First-principles data

a fit to the RPA's screening (on r²SCAN's bands) predicts that BaY2Se4 in Pnma, #62 has an inverse screening length of 1.22 Å⁻¹.
DD-r²SCANH with spin-orbit coupling predicts that In2TeS4 in I4/m, #87 has a DD-r²SCANH Eg(min. direct) − Eg(fundamental) of 0.32 eV.
derived from HSE06, and from the study of a defect (r²SCAN+rVV10, against HSE06's band edges, with one trapped carrier's self-interaction removed) predicts that C on As's site in Ca3GaAs3 in Pnma has an ionized C impurity formation energy for EF at the top of the valence band of 3.20 eV.
r²SCAN+rVV10 predicts that a (311) slab of Y6Al2N in Fm-3m, #225 has a γ_surf of 1.40 J/m^2.